Computed values

r2SCAN shifted to the HSE06 gap predicts that rhombohedral KGdO2 in R-3m, #166 has a long-wavelength refractive index of 1.84, an electronic contribution to the dielectric constant of 3.39, a 589 nm refractive index of 1.87, a static electronic birefringence of 0.083, a birefringence at 589 nm of 0.090 and an Abbe number V_d of 39.
r2SCAN shifted to the HSE06 gap gives tetragonal LiSrAgGeS4 in I-4, #82 a long-wavelength refractive index of 2.27, an electronic contribution to the dielectric constant of 5.16, a 589 nm refractive index of 2.37, a static electronic birefringence of 0.099, a birefringence at 589 nm of 0.120 and a direct absorption onset at α = 1 μm⁻¹ of 3.49 eV.
r2SCAN+rVV10 shifted to the HSE06 gap gives monoclinic K2TlUS4 in P2/m, #10 a long-wavelength refractive index of 2.37, an electronic contribution to the dielectric constant of 5.63, a 589 nm refractive index of 2.59, a static electronic birefringence of 0.386, a birefringence at 589 nm of 0.578 and a direct absorption onset at α = 1 μm⁻¹ of 1.86 eV.
r2SCAN shifted to the HSE06 gap gives orthorhombic LiBC2O4F2 in Cmcm, #63 a long-wavelength refractive index of 1.50, an electronic contribution to the dielectric constant of 2.24, a 589 nm refractive index of 1.51, a static electronic birefringence of 0.271, a birefringence at 589 nm of 0.289 and an Abbe number V_d of 59.
r2SCAN shifted to the HSE06 gap+SOC gives rhombohedral RbBiSe2 in R-3m, #166 a long-wavelength refractive index of 3.10, an electronic contribution to the dielectric constant of 9.60, a 589 nm refractive index of 3.67, a static electronic birefringence of 0.407, a birefringence at 589 nm of 0.644 and a direct absorption onset at α = 1 μm⁻¹ of 1.58 eV.
r2SCAN shifted to the HSE06 gap gives monoclinic ZnSc2(SeO3)4 in Pc, #7 a long-wavelength refractive index of 1.82, an electronic contribution to the dielectric constant of 3.31, a 589 nm refractive index of 1.85, a static electronic birefringence of 0.038, a birefringence at 589 nm of 0.040 and an Abbe number V_d of 36.
r2SCAN+rVV10 shifted to the HSE06 gap predicts that rhombohedral Cs2Ag2MgBr6 in R-3m, #166 has a long-wavelength refractive index of 1.85, an electronic contribution to the dielectric constant of 3.41, a 589 nm refractive index of 1.90, a static electronic birefringence of 0.078, a birefringence at 589 nm of 0.099 and an Abbe number V_d of 20.
r2SCAN+U shifted to the HSE06 gap gives monoclinic MnH2Se2O8 in P21/c, #14 a long-wavelength refractive index of 1.70, an electronic contribution to the dielectric constant of 2.91, a 589 nm refractive index of 1.73, a static electronic birefringence of 0.040, a birefringence at 589 nm of 0.042 and an Abbe number V_d of 38.
r2SCAN shifted to the HSE06 gap predicts that tetragonal Ra2ZnF6 in I4/mmm, #139 has a long-wavelength refractive index of 1.59, an electronic contribution to the dielectric constant of 2.52, a 589 nm refractive index of 1.60, a static electronic birefringence of 0.001, a birefringence at 589 nm of 0.001 and an Abbe number V_d of 90.
r2SCAN+rVV10 shifted to the HSE06 gap predicts that RbDySnCl6 in P312 has a long-wavelength refractive index of 1.78, an electronic contribution to the dielectric constant of 3.18, a 589 nm refractive index of 1.83, a static electronic birefringence of 0.055, a birefringence at 589 nm of 0.064 and an Abbe number V_d of 23.
r2SCAN shifted to the HSE06 gap gives La3TcO6(BO3) in P63 a long-wavelength refractive index of 2.13, an electronic contribution to the dielectric constant of 4.53, a 589 nm refractive index of 2.21, a static electronic birefringence of 0.080, a birefringence at 589 nm of 0.109 and a direct absorption onset at α = 1 μm⁻¹ of 2.55 eV.
r2SCAN+rVV10 shifted to the HSE06 gap predicts that triclinic AgTa2F12 in P-1, #2 has a long-wavelength refractive index of 1.58, an electronic contribution to the dielectric constant of 2.50, a 589 nm refractive index of 1.60, a static electronic birefringence of 0.081, a birefringence at 589 nm of 0.094 and an Abbe number V_d of 40.
r2SCAN+U shifted to the HSE06 gap gives monoclinic LiCeO2 in P21/c, #14 a long-wavelength refractive index of 1.99, an electronic contribution to the dielectric constant of 3.97, a 589 nm refractive index of 2.05, a static electronic birefringence of 0.018, a birefringence at 589 nm of 0.042 and an Abbe number V_d of 16.
r2SCAN shifted to the HSE06 gap gives orthorhombic potassium calcium fluoride in Pnma, #62 a long-wavelength refractive index of 1.41, an electronic contribution to the dielectric constant of 1.99, a 589 nm refractive index of 1.42, a static electronic birefringence of 0.001, a birefringence at 589 nm of 0.001 and an Abbe number V_d of 100. Experiment gives KCaF3 (Pnma) a refractive index of 1.388 (at 589 nm).
r2SCAN+rVV10 shifted to the HSE06 gap predicts that monoclinic LiGeVTe3 in P21/m, #11 has a long-wavelength refractive index of 3.93, an electronic contribution to the dielectric constant of 15.5, a 589 nm refractive index of 3.99, a static electronic birefringence of 0.866, a birefringence at 589 nm of 0.159 and a direct absorption onset at α = 1 μm⁻¹ of 0.59 eV.
r2SCAN+U+rVV10 shifted to the HSE06 gap predicts that monoclinic RbKFe2I8 in C2/m, #12 has a long-wavelength refractive index of 2.02, an electronic contribution to the dielectric constant of 4.08, a 589 nm refractive index of 2.33, a static electronic birefringence of 0.060, a birefringence at 589 nm of 0.104 and a direct absorption onset at α = 1 μm⁻¹ of 2.33 eV.
r2SCAN+rVV10 shifted to the HSE06 gap gives monoclinic (H3O)UVO6 in P21/c, #14 a long-wavelength refractive index of 1.97, an electronic contribution to the dielectric constant of 3.90, a 589 nm refractive index of 2.03, a static electronic birefringence of 0.094, a birefringence at 589 nm of 0.074 and an Abbe number V_d of 22.
r2SCAN+U shifted to the HSE06 gap gives BaUMoO6 in C2/c a long-wavelength refractive index of 2.11, an electronic contribution to the dielectric constant of 4.44, a 589 nm refractive index of 2.27, a static electronic birefringence of 0.275, a birefringence at 589 nm of 0.468 and a direct absorption onset at α = 1 μm⁻¹ of 2.01 eV.
r2SCAN shifted to the HSE06 gap predicts that Al2VO4(OH)3 in C2/m has a long-wavelength refractive index of 1.74, an electronic contribution to the dielectric constant of 3.02, a 589 nm refractive index of 1.77, a static electronic birefringence of 0.035, a birefringence at 589 nm of 0.039 and an Abbe number V_d of 32.
r2SCAN+rVV10 shifted to the HSE06 gap predicts that triclinic C4H11NO6P2 in P-1, #2 has a long-wavelength refractive index of 1.61, an electronic contribution to the dielectric constant of 2.61, a 589 nm refractive index of 1.63, a static electronic birefringence of 0.051, a birefringence at 589 nm of 0.052 and an Abbe number V_d of 75.
r2SCAN shifted to the HSE06 gap gives Fr2CdFe(CN)6 in Fm-3m a long-wavelength refractive index of 1.75, an electronic contribution to the dielectric constant of 3.08, a 589 nm refractive index of 1.78, an Abbe number V_d of 37, a direct absorption onset at α = 1 μm⁻¹ of 5.69 eV and a calculated onset energy in excess of the band gap E_g of 0.23 eV.
r2SCAN shifted to the HSE06 gap predicts that orthorhombic KNa4GaO4 in Pbca, #61 has a long-wavelength refractive index of 1.64, an electronic contribution to the dielectric constant of 2.68, a 589 nm refractive index of 1.67, a static electronic birefringence of 0.017, a birefringence at 589 nm of 0.020 and an Abbe number V_d of 26.
r2SCAN shifted to the HSE06 gap gives orthorhombic RbK2LiPb4 in Cmcm, #63 a long-wavelength refractive index of 3.99, an electronic contribution to the dielectric constant of 16.0, a 589 nm refractive index of 4.04, a static electronic birefringence of 0.966, a birefringence at 589 nm of 1.292 and a direct absorption onset at α = 1 μm⁻¹ of 0.73 eV.
r2SCAN+U shifted to the HSE06 gap predicts that monoclinic K3Ca2MoO6 in C2/m, #12 has a long-wavelength refractive index of 1.95, an electronic contribution to the dielectric constant of 3.80, a 589 nm refractive index of 2.04, a static electronic birefringence of 0.097, a birefringence at 589 nm of 0.214 and a direct absorption onset at α = 1 μm⁻¹ of 2.03 eV.